Compound, Symmetry, Method, Energy of mixing from RbMgAsCl6 and RbMgAsBr6 in the P312 structure [meV/atom]
AsBr3Cl3MgRb, #1, DFT (LDA), -1.825